crystal & system & theory & remark & E$_{seg}$ relative to a substitutional site in bulk Al (negative if bound) [eV] \\
\hline
Ga solute at the Σ9(221)[1$\bar{1}$0] STGB in fcc Al & substituting on the most open Al site, one solute atom per 0.96 nm² & r2SCAN & this method missed its lab check & -0.21 \\